Calculated properties

Cl substituting for W at the coincidence interface of tetragonal WSi2(110) with N-terminated TiN(111), one solute atom per 0.71 nm², matched at 4:9 surface cells, rotated by 0.2°, TiN strained by 1.2% and 0.4% / RPBE (remark: not checked against measurements; an idealized interface, with no sites tried inside the TiN; the solute relaxes over 1 Å off that site) / lowest segregation energy, referenced to a substitutional site in bulk WSi2 (negative values favour segregation) -4.39 eV
solution-phase reaction HF + GeCl(OH)2(OGeH3) → GeH3(OH) + GeFCl(OH)2 (solvent: water), 1 M undissociated species in pure water, implicit solvent only / DLPNO-CCSD(T)/CBS//B3LYP-D4 plus ωB97M-V/SMD solvation (remark: checked against only a few measurements; the continuum hydrates HF too weakly) / free-energy change ΔG from reactants to products at 25 °C -13.1 kJ mol⁻¹